monoclinic zirconium dioxide, defect pair of a Ti atom occupying a Zr lattice site and a La atom occupying a Zr lattice site, charge 0, spin 1/2, about C1 symmetry, nucleus: Zr with 7 O at 2.01 to 2.35 Å, 2.16 Å from the atom with the most spin by DD-PBE0 on HSE06 geometries (remark: a lower, rearranged state exists; the isotropic part lacks core polarization) → ⁹¹Zr anisotropic hyperfine coupling constant b (A∥ = a + 2b) -0.85 MHz